Simulation summary

formula, space group, case, functional, remark, result
a-InGaZnO (In:Ga:Zn = 2:1:1), -, "In atom (bonded to 6 O; 3.48 Å from the defect) at an O vacancy (charge +2; the missing O was bonded to 2 In and 1 Ga; nearest metals In at 2.0 Å, In at 2.3 Å, Ga at 2.5 Å, In at 3.1 Å and In at 3.4 Å)", DFT-r2SCAN, "such values missed their lab check, which had only other elements; a learned potential made the glass; includes a lasting rearrangement of the glass", quadrupole coupling C_Q of ¹¹⁵In 95 MHz; field-gradient asymmetry η 0.53
"CH₃N(CH₃)CH₂C(CH₂)O–NiSi(010) adsorption system (nickel/silicon surface termination, Miller indices in the b < a < c setting)", -, -, r2SCAN+rVV10//rev-vdW-DF2, the same calculation in rev-vdW-DF2 missed its lab check, "formation energy (against CH4(g), H2O(g), NH3(g) and H2(g)) 3.76 eV"
glassy Ga₂O₃, -, "O atom (bonded to 3 Ga; 2.74 Å from the defect) at an O vacancy holding two H (charge 0; as two H on metals; the missing O was bonded to 3 Ga; nearest metals Ga at 1.9 Å, Ga at 2.2 Å, Ga at 2.6 Å, Ga at 2.7 Å and Ga at 2.9 Å)", LAK on r2SCAN geometries, such values missed their lab check; a learned potential made the glass, quadrupole coupling C_Q of ¹⁷O 3.22 MHz
HfO2, Pca21, "C on O's site next to interstitial H, charge 0, spin 1/2, on the O site with 3 Hf at a mean 2.10 Å, about C1 symmetry, nucleus: O with 4 Hf at 2.14 to 2.28 Å and 1 H at 2.34 Å, 2.73 Å from the atom with the most spin", DFT-HSE06, this charge is never the stable one; the electron may be partly the host's own, isotropic ¹⁷O hyperfine coupling a -8.26 MHz; axial ¹⁷O hyperfine coupling b (A∥ = a + 2b) -3.35 MHz; quadrupole coupling eQVzz/h of ¹⁷O -1.43 MHz; field-gradient asymmetry η 0.34; net spin on the atom (in its Voronoi cell) 0.020 electrons; net s spin on the atom (in its PAW sphere) 0.001 electrons
an adlayer of atomic O on Al/Ru-terminated RuAl(110), -, 1.01 nm² cell, r2SCAN+rVV10//rev-vdW-DF2, "not checked against measurements; the surface itself rearranges; lies above a mixture of thinner and denser layers in rev-vdW-DF2; may be far too high, as forms that rebuild the surface were set aside; the slab's lower magnetic state isn't used", "mean formation energy per adsorbate (13.8 per nm², against O2(g)) -3.09 eV"
"hydroxylated α-cristobalite SiO₂(101) (single silanols, 4.9 OH/nm²)", -, "band of the O-H stretch of OH bonded to Al (2 modes per cell) at the reacting site before the step Al-O-H* + HfCl4 → Al-O-HfCl3* + HCl (earlier: AlMe3 monomer binds at O-H and loses Me as CH4, then H2O replaces the grafted group's Me with OH, releasing CH4 (twice)), 1.6 nm² cell", rev-vdW-DF2, not checked against measurements, "infrared intensity (per cell, field normal to the surface) 52 km/mol"
"amorphous Si2N2O with 1.7 NH2, 3.4 OH and 3.4 NH per nm²", -, "reaction NH2* + H2S → SH* + NH3 (surface group's replacement), 1.18 nm² cell", rev-vdW-DF2//r2SCAN+rVV10, not checked against measurements; a higher saddle may lie on the way; its edge-sharing tetrahedra may be unusually reactive; one patch of a glass that a learned potential made; the by-product is still bonded, reverse barrier (from the adsorbed products) 0.19 eV
β-phase Si₃N₄ (0001) surface with areal densities of 6.0 NH₂/nm² and 6.0 NH/nm², -, "band of the skeletal bend at Ru bonded to six C and N (mixed with the skeletal bend at C bonded to O and Ru; skeletal bend at CH bonded to two C and Ru; one mode per cell) at the reacting site after the step Ru(chd)(CO)3 → Ru(chd)(CO)2* + CO (chd = 1,3-cyclohexadiene), 1.5 nm² cell", rev-vdW-DF2, "such values missed their lab check in r2SCAN+rVV10; the product may have lower forms; less sure, as it couples to atoms that were held", harmonic wavenumber 610 cm-1
amorphous gallium zinc oxide with an atomic Ga:Zn ratio of 2:1, -, "O atom (of a hydroxyl; neighbours Zn at 2.03 Å (which has 4 O), Ga at 2.09 Å (5 O), Zn at 2.09 Å (4 O); H at 0.973 Å; 0.97 Å from the defect) at interstitial H (charge +1; as a hydroxyl; nearest metals Ga at 2.3 Å, Zn at 2.5 Å, Zn at 2.5 Å, Ga at 2.9 Å and Ga at 3.1 Å), 1 eV broadening, energy scale calibrated to ZnO's measured peak", LAK with a full core hole on r2SCAN geometries, such values missed their lab check; a learned potential made the glass, onset of the O K-edge absorption (where the cross-section reaches 0.25 Mb) 533.49 eV; centroid of the O K-edge absorption (over 528 to 548 eV) 539.39 eV; peak energy of the O K-edge absorption (1st of 3 peaks) 536.2 eV; peak energy of the O K-edge absorption (2nd of 3 peaks) 539.7 eV; peak energy of the O K-edge absorption (3rd of 3 peaks) 545.4 eV
*CH₂CHNH₂ → *CHCHNH₂ + *H on NiAl(100) (Al-terminated), -, -, harmonic transition-state theory on optB88-vdW//rev-vdW-DF2, the same calculation in rev-vdW-DF2 missed its lab check on barriers, "log10 of the forward rate constant in s⁻¹ (200 °C) 0.8; log10 of the forward rate constant in s⁻¹ (300 °C) 3.0; log10 of the forward rate constant in s⁻¹ (400 °C) 4.5; log10 of the backward rate constant in s⁻¹ (300 °C, per site at unit coverages) -0.4; log10 of the reaction probability per collision from the gas (300 °C) 0.0"
Bi_5 cluster on the clean MgO(100) surface, -, "lowest form found, unreacted with the surface", r2SCAN+rVV10, this method missed its lab check, binding energy per atom against isolated adatoms (positive if bound) 1.63 eV; energy to detach one atom as an isolated adatom 1.13 eV; binding energy per atom against free atoms (positive if bound) 2.04 eV; energy to split into adsorbed clusters of 3 and 2 atoms 1.79 eV
a-InGaZnO (In:Ga:Zn = 1:1:4), -, "O atom (neighbours Zn at 1.93 Å (which has 3 O), Zn at 2.04 Å (4 O), Zn at 2.06 Å (5 O), In at 2.09 Å (5 O); 2.81 Å from the defect) at an O vacancy with one H 2.3 Å away (charge 0; as H on metal; the missing O was bonded to 1 In and 3 Zn; the metals nearest to the vacant site are Zn at 1.7 Å, Zn at 1.8 Å, Zn at 1.8 Å, In at 2.3 Å and Ga at 3.6 Å)", HSE06 on r2SCAN geometries, not checked against measurements; a learned potential made the glass; it may ionize in a larger cell; this form is never the stable one in HSE06, isotropic ¹⁷O hyperfine coupling -41.0 MHz; principal ¹⁷O hyperfine value (smallest in size) -30.2 MHz; principal ¹⁷O hyperfine value (middle in size) -30.4 MHz; principal ¹⁷O hyperfine value (largest in size) -62.5 MHz
gaseous N2F4, -, name: tetrafluorohydrazine, binary-encounter-Bethe (BEB) theory on G0W0 levels//ωB97X-D3(BJ), not checked against measurements, electron energy at the peak of the ionization cross section 118 eV
bare Mo(110), -, "O atom (in C11H10Co2O5; bonded to C, and to 3 Mo of the surface) of the adsorbed product of the step CCTBA → CO* + C11H10Co2O5* (CCTBA dissociates at its Co-C bond), coverage 0.89 per nm²", RPBE ΔSCF on r2SCAN+rVV10 geometries, not checked against measurements; the product may have lower forms, "core-level O 1s binding-energy shift (relative to O bonded to C in gaseous CCTBA, after adding the adsorbate-free surface's work function) -2.97 eV"
"Ge(111)-2×2 with adatoms, otherwise clean", -, "reaction I* + H* → HI(g) (recombinative desorption) at an adatom and the nearest rest atom (Ge-I and Ge-H), 1.66 nm² cell", r2SCAN+rVV10, not checked against measurements, reaction energy (to the separated products) 1.75 eV
gaseous ZnBrI, -, name: bromoiodozinc, G0W0@ωB97X-D3(BJ)//ωB97X-D3(BJ), -, "binding energy of occupied level 1 (counted from the highest, with levels of like energy grouped) 10.2 eV"
amorphous Al2O3 on amorphous In3GaZn2O8, -, O atom (bonded to 3 Al at 1.73 to 2.06 Å; 4.7 Å from the defect's centre; 4.2 Å into the amorphous Al2O3 from the other interface) at an O vacancy (charge 0; 3.3 Å into the amorphous Al2O3 from the interface) in a stack, HSE06 ΔSCF, atoms' shifts narrowly missed their lab check; one small model of the interface, core-level O 1s binding-energy shift (relative to the same atom without the defect) -0.06 eV
"Si(NHSiH₃)₂(NH₂)-NH₂ + NH₄⁺/HF₂⁻ reaction in water (Si–N cleavage, silicon nitride cluster model)", -, "3 further explicit waters, etchant at 1 mol/L, its parts already together, associative path", r2SCAN-D4/SMD//B3LYP-D4, this method missed its lab check, "Gibbs energy of the reactant complex relative to the separated reactants (25 °C) 4.4 kJ/mol; Gibbs energy of the first transition state relative to the separated reactants (Si-F forms, 25 °C) 18.2 kJ/mol; Gibbs energy of the intermediate relative to the separated reactants (adduct, 25 °C) -40.6 kJ/mol; Gibbs energy of the second transition state relative to the separated reactants (Si-N breaks, 25 °C) -14.8 kJ/mol; Gibbs energy of the product complex relative to the separated reactants (25 °C) -77.8 kJ/mol"
a-ZrO₂-coated a-Al₂O₃, -, "O vacancy (charge +1; spin moment 1 μB; 5.7 Å into the amorphous ZrO2 from the interface; nearest its centre are Zr at 2.1 Å, Zr at 2.1 Å and Zr at 2.2 Å) in a stack", PBEsol on HSE06 geometries, atoms' shifts narrowly missed their lab check; one small model of the interface, "initial-state Zr 3d binding-energy shift caused by the defect (one atom 2.1 Å from the defect's centre, the lower in value of 2 sorts there) 0.05 eV; initial-state Zr 3d binding-energy shift caused by the defect (one atom 2.1 Å from the defect's centre, the higher in value of 2 sorts there) 0.22 eV; initial-state Zr 3d binding-energy shift caused by the defect (one atom 2.2 Å from the defect's centre) 0.14 eV; initial-state O 1s binding-energy shift caused by the defect (one atom 2.3 Å from the defect's centre) 0.48 eV; initial-state O 1s binding-energy shift caused by the defect (one atom 2.4 Å from the defect's centre) 0.44 eV; initial-state O 1s binding-energy shift caused by the defect (one atom 2.5 Å from the defect's centre) 0.34 eV"
hydroxylated α-Al₂O₃(0001) surface (15.3 bridging OH nm⁻²), -, "reaction O-AlBr2* + H2O → O-AlBr(OH)* + HBr (co-reactant's ligand exchange; following O-H* + AlBr3 → O-AlBr2* + HBr; the grafted Al is bonded to one O and two OH of the surface), 1.37 nm² cell", r2SCAN+rVV10, the saddle may be that of another motion, zero-point correction to the activation barrier (from the adsorbed state) -0.11 eV; zero-point correction to the transition-state energy (relative to the separated reactants) -0.02 eV
4H-SiC, P63mc, "Mg on Si's site next to Mg on Si's site, on the hexagonal site of Si and the quasi-cubic site of Si, net spin 5 μB at charge +1 and 4 μB at charge 0, in a metastable form at charge 0", DD-r2SCAN, the spin is unsure, transition level above valence band (+1/0) 0.42 eV; transition level below conduction band (+1/0) 3.09 eV
gaseous SiOF2, -, name: difluorooxosilicon, G0W0@ωB97X-D3(BJ)//ωB97X-D3(BJ), -, "binding energy of occupied level 7 (counted from the highest, with levels of like energy grouped) 19.3 eV"
monoclinic zirconium oxide, P2₁/c, "Sc_Zr-Ta_Zr, charge 0", DFT-r2SCAN, such values missed their lab check, initial-state O 1s binding-energy shift from the perfect crystal (one atom 1.2 Å from the defect's centre) 0.05 eV; initial-state O 1s binding-energy shift from the perfect crystal (one atom 1.4 Å from the defect's centre) 0.09 eV; initial-state O 1s binding-energy shift from the perfect crystal (one atom 2.5 Å from the defect's centre) 0.52 eV; initial-state O 1s binding-energy shift from the perfect crystal (one atom 2.7 Å from the defect's centre) -0.22 eV; initial-state O 1s binding-energy shift from the perfect crystal (one atom 2.8 Å from the defect's centre) 0.06 eV; initial-state O 1s binding-energy shift from the perfect crystal (one atom 2.9 Å from the defect's centre) -0.25 eV
rock salt Al0.67Sc0.33N with Si on 2.08% of the cation sites and C on 2.08% of the anion sites, -, "stress-free, one quasi-random Al31Sc16SiCN47 cell", DFT-r2SCAN, not checked against measurements, lattice constant a 4.221 Å
amorphous In-Ga-Zn oxide (In:Ga:Zn = 3:2:1), -, "In atom (bonded to 5 O; 3.73 Å from the defect) at an O vacancy (charge +2; the missing O was bonded to 2 In, 1 Ga and 1 Zn; nearest metals In at 2.4 Å, In at 2.5 Å, Ga at 2.6 Å, Zn at 2.9 Å and Zn at 3.0 Å)", HSE06 on r2SCAN geometries, "such values missed their lab check, which had only other elements; a learned potential made the glass", quadrupole coupling C_Q of ¹¹⁵In 222 MHz
wurtzite GaN, P63mc, "In on Ga's site next to Mn on Ga's site, charge 0, spin 2, about Cs symmetry, nucleus: Ga with 4 N at 1.94 to 1.96 Å, 3.13 Å from the atom with the most spin, mean of 2 alike", r2SCAN on HSE06 geometries, the isotropic part lacks core polarization; in a test radical the isotropic part was over 25% off the all-electron value, isotropic ⁶⁹Ga hyperfine coupling a 12.4 MHz; axial ⁶⁹Ga hyperfine coupling b (A∥ = a + 2b) 0.72 MHz
second transition state in the aqueous cleavage of the Si-N bond of Si(OSiH3)2(NH2)-NHSiH3 (a cluster model of silicon oxynitride) by HF2⁻ with NH4⁺, -, "3 further explicit waters, etchant at 1 mol/L, its parts already together, associative path; at this point: Si-F forms", ωB97M-V/SMD//B3LYP-D4, -, Si-N Wiberg bond order (bond to the leaving group) 0.71; intrinsic atomic orbital charge on the central Si 1.83 e; intrinsic atomic orbital charge on the leaving N -1.20 e; Si-F Wiberg bond order (forming bond) 0.13
the reaction Rh(CH2CHCH2)(CO)2* → Rh(CH2CHCH)(CO)2* + H* on Rh(211) precovered with 11.2 H per nm², -, 1.07 nm² cell, RPBE//rev-vdW-DF2, "the layer rearranges into a higher form than its reference, and a lower one may exist; it binds differently on the clean surface", "energy of the transition state less that on the clean surface, both relative to the gas 1.34 eV"
ditantalum carbide, P-3m1, "Pt diffusing by the vacancy mechanism, on Ta's site, paired with a vacancy of Ta", DFT-r2SCAN, not checked against measurements; the host rearranges differently round the pair and the lone vacancy, solute-vacancy binding energy (positive if they attract) 1.00 eV
amorphous In-Ga-Zn oxide (In:Ga:Zn = 2:1:3), -, "In atom (bonded to 6 O; 3.17 Å from the defect) at interstitial H (charge +1; as a hydroxyl; nearest metals Ga at 2.4 Å, In at 2.5 Å, Zn at 2.6 Å, Zn at 2.7 Å and In at 3.2 Å)", LAK on r2SCAN geometries, "such values missed their lab check, which had only other elements; a learned potential made the glass; includes a lasting rearrangement of the glass", quadrupole coupling C_Q of ¹¹⁵In -200 MHz
amorphous gallium zinc oxide with an atomic Ga:Zn ratio of 1:2, -, "Zn atom (bonded to 4 O; 2.67 Å from the defect) at interstitial H (charge -1; as a hydroxyl; nearest metals Ga at 2.5 Å, Zn at 2.6 Å, Ga at 2.7 Å, Zn at 2.7 Å and Zn at 2.7 Å)", HSE06 on r2SCAN geometries, "such values missed their lab check; a learned potential made the glass; metals trap two of the electrons, and in HSE06 such forms are almost never as stable as charge +1", quadrupole coupling C_Q of ⁶⁷Zn 26.7 MHz
"p(2×2)-O/Ir(111) (0.25 ML, fcc hollow)", -, "Cl atom (bonded to Mo, and to Ir of the surface; one of 2 alike) of intact adsorbed MoCl5, coverage 0.98 per nm²", PBEsol ΔSCF on r2SCAN+rVV10 geometries, "its lab check passed, but had no case like this; may be in another magnetic state; at best metastable, as a reacted form is lower; a bond of the surface opens", "core-level Cl 2p3/2 binding energy (from the Fermi level, calibrated to one measured line) 197.89 eV"